DFT results

[r2SCAN meta-GGA] ZrMnAl5 (P4/mmm): density of states at the Fermi level = 0.29 per eV per atom